Simulation summary

LC-ωPBE-D3(BJ)/SMD//B3LYP-D4 gives the aqueous cleavage of the Si-P bond of Si(OH)3-PH2 (a cluster model of phosphorus-doped silicon) by F⁻ (1 M etchant, 3 more waters treated explicitly, associative channel) (remark: this method missed its lab check; the change with temperature is unreliable) a log10(k_Eyring/s⁻¹) per bond at 80 °C with 1 mol/L etchant of 4.1.

r2SCAN (VASP) gives Sc_Au at the (111) CTB in Au (Fm-3m) (vs. its position in the bulk host) (remark: not checked against measurements) a site energy at 0.0 Å from the fault center (hexagonal stacking) of 0.026 eV, a relative energy of the site with local cubic stacking at a distance of 2.4 Å from the middle of the fault of -0.009 eV and a relative energy of the site with local cubic stacking at a distance of 4.8 Å from the middle of the fault of -0.005 eV.

DD-PBE0 on HSE06 geometries gives a zirconium-on-aluminum substitution complexed with a hafnium-on-aluminum substitution in sapphire (Al2O3) (charge +1, spin 1/2, about C3 symmetry, nucleus: Zr with 6 O at 2.02 to 2.18 Å, part of the defect and with the most spin) (remark: not checked against measurements) a C_Q(⁹¹Zr) of -16.8 MHz.

ωB97M-V//r2SCAN+rVV10 with a CCSD(T) cluster correction predicts that the reaction Ga(CH3)2* + H* → GaCH3* + CH4(g) (elimination from an adsorbed fragment; the group's CH3 leaves with the other site's H) at two bonded surface atoms (Ge-Ga(CH3)2 and Ge-H) on otherwise H-covered Ge(110) (1.36 nm² cell) (remark: not checked against measurements) has an activation energy barrier (E_a) of 2.12 eV and a backward barrier from the adsorbed products of 1.39 eV.